| Formula | Symmetry | System | Method | Remark | Gallium-69 contact hyperfine constant [MHz] | Anisotropic part (A∥ − a_iso)/2 of the ⁶⁹Ga hyperfine interaction [MHz] |
|---|---|---|---|---|---|---|
| monoclinic Ga2O3 | - | beryllium–zirconium complex (Be_Ga–Zr_Ga), charge +1, spin 1/2, on the Ga site with 4 O at a mean 1.84 Å and the Ga site with 6 O at a mean 2.00 Å, about C1 symmetry, nucleus: Ga with 6 O at 1.91 to 2.11 Å, 2.11 Å from the atom with the most spin | DD-PBE0 on HSE06 geometries | the isotropic part lacks core polarization | -44.8 | -0.80 |
| α-GaN | - | germanium–lithium complex (Ge_Ga–Li_Ga), charge 0, spin 1/2, about Cs symmetry, nucleus: Ga with 4 N at 1.93 to 1.95 Å, 1.94 Å from the atom with the most spin | HSE | the isotropic part lacks core polarization | -96.3 | -0.72 |
| zinc-blende GaAs | F-43m | arsenic–boron complex (As_Ga–B_Ga), charge +1, spin 1/2, about Cs symmetry, nucleus: Ga with 4 As at 2.45 to 2.46 Å, 10.52 Å from the atom with the most spin | r2SCAN on HSE06 geometries | the isotropic part lacks core polarization; in a test radical the isotropic part was over 25% off the all-electron value | 49.4 | 2.21 |
| zinc-blende GaP | F-43m | magnesium–hydrogen complex (Mg_Ga–H_i), charge -1, spin 1/2, about Cs symmetry, nucleus: Ga with 4 P at 2.37 to 2.49 Å, with the most spin | r2SCAN on HSE06 geometries | this charge is never the stable one; the isotropic part lacks core polarization; in a test radical the isotropic part was over 25% off the all-electron value | 1442 | 46.7 |